Calculated properties

At the MS1 level, Cu$_{2}$Ag (space group Immm, orthorhombic) shows a density of states N(E) averaged over approximately E$_{F}$ ± 0.2 eV of 0.271 states/eV per atom and a mean Fermi speed of 10.78 10⁵ m/s.
According to DFT (PBEsol), HgZnSi2P4 (space group I-4) has a mean atomic volume of 19.7 Å³ per atom.
At the SCAN+rVV10 level, tetragonal Li₂YLuS₄ (space group I4̄m2, #119) shows an E$_{form}$ of -2.16 eV per atom.
According to MACE-MPA-0 (machine-learned potential), Pt2IrAg (space group Pmmm) has a VRH shear modulus G of 67.29 GPa, an isotropic Young's modulus in the Voigt–Reuss–Hill (VRH) scheme of 180.7 GPa, a Poisson's ratio (Hill) of 0.343, a longitudinal sound speed in the polycrystalline material of 3.921 km s⁻¹, a speed of sound (shear waves, polycrystal) of 1.919 km s⁻¹ and a Θ$_{D}$ (elastic) of 256.4 K.